{"compound": "Zr3Si3N8", "space_group": "P-6, No. 174", "method": "DFT-PBEsol", "electron effective mass [m_0]": 0.46}
{"compound": "PbCd4Se5", "space_group": "Imm2", "system": "+1.5% biaxial strain in the (010) plane", "method": "DFT-PBE", "remark": "doubtful", "electron effective mass [m_0]": 0.79}
{"compound": "TiZrPtS6", "system": "freestanding sheet, in-plane εxx = εyy = +1.5%", "method": "RPBE", "electron effective mass [m_0]": 1.24}
{"compound": "Ge2SbScTe5", "space_group": "P3m1, No. 156", "method": "rev-vdW-DF2", "remark": "doubtful", "electron effective mass [m_0]": 0.26}
{"compound": "InGaZnO4", "space_group": "R3m", "system": "+1% biaxial strain in the (0001) plane", "method": "DFT-PBEsol", "electron effective mass [m_0]": 0.18, "observed": "unstrained InGaZnO4 (amorphous): electron mass = 0.34 m_e"}
{"compound": "Sc3InO6", "space_group": "Cm, No. 8", "method": "RPBE", "electron effective mass [m_0]": 0.74}
{"compound": "Pb2ZrTiO6 (lead zirconate titanate 50/50)", "space_group": "P4mm, No. 99", "system": "[100] axis strained uniaxially by -0.75%", "method": "DFT-PBE", "electron effective mass [m_0]": 0.85}
{"compound": "TiSiO4 (titanium orthosilicate)", "space_group": "Cmmm, No. 65", "method": "DFT-PBEsol", "electron effective mass [m_0]": 0.82}
{"compound": "MgO", "space_group": "Fm-3m", "system": "-0.75% uniaxial strain along [110]", "method": "PBE+D3(BJ)", "electron effective mass [m_0]": 0.35}
{"compound": "BiCuF4", "space_group": "R-3m, No. 166", "system": "under an applied pressure of 10 GPa", "method": "DFT (r2SCAN)", "remark": "doubtful", "electron effective mass [m_0]": 1.07}
{"compound": "CdSnO2", "space_group": "P21/m", "system": "at 4 GPa", "method": "optB88-vdW", "electron effective mass [m_0]": 0.37}
{"compound": "orthorhombic tridymite (silicon(IV) oxide)", "space_group": "C2221, No. 20", "method": "DFT-PBEsol", "electron effective mass [m_0]": 0.55, "observed": "SiO2 (amorphous): electron mass = 0.5 m_e (film, tunnelling effective mass, thermally grown thin oxide, Fowler-Nordheim tunnelling)"}
{"compound": "Ga2SeS", "space_group": "P63mc, No. 186", "system": "ε = +2% along [1-100], all other strain components zero", "method": "PBE+D3(BJ)", "electron effective mass [m_0]": 0.15}
{"compound": "Sn4S7Se", "space_group": "Cm, No. 8", "system": "[001] axis strained uniaxially by -2%", "method": "PBE+D3(BJ)", "electron effective mass [m_0]": 0.37}
{"compound": "AlRbPBr", "space_group": "Cc, No. 9", "system": "+0.5% isotropic strain within the (100) plane", "method": "PBE+D3(BJ)", "electron effective mass [m_0]": 0.30}
{"compound": "ScAlO3 (scandium orthoaluminate)", "space_group": "R32, No. 155", "system": "[0001] axis strained uniaxially by +2%", "method": "DFT-PBEsol", "electron effective mass [m_0]": 1.76}
{"compound": "AlPO4 (aluminium orthophosphate)", "space_group": "I-4, No. 82", "method": "WC", "electron effective mass [m_0]": 0.57}
{"compound": "MnLi6Cl8", "space_group": "Fm-3m, No. 225", "method": "DFT-PBE", "remark": "doubtful", "electron effective mass [m_0]": 5.09}
{"compound": "wurtzite aluminium antimonide", "system": "+0.5% isotropic strain within the (11-20) plane", "method": "GLLB-SC", "electron effective mass [m_0]": 0.17, "observed": "unstrained AlSb (F-43m): electron mass = 0.3 m_e (mean value)"}
{"compound": "NbScSr4O8", "space_group": "C2/m, No. 12", "method": "DFT-PBE", "remark": "doubtful", "electron effective mass [m_0]": 0.75}
{"compound": "Sn2S3Se", "space_group": "Imm2, No. 44", "method": "GLLB-SC", "electron effective mass [m_0]": 0.42}
{"compound": "KLiH2Te2", "space_group": "Pm", "system": "+0.8% uniaxial strain along [001]", "method": "optB88-vdW", "electron effective mass [m_0]": 0.51}
{"compound": "CaO2", "space_group": "I4/mmm", "system": "on the lattice of SrO2", "method": "DFT (r2SCAN)", "electron effective mass [m_0]": 1.00}
{"compound": "HgZnS2", "space_group": "P63mc", "method": "DFT-PBEsol", "electron effective mass [m_0]": 0.06}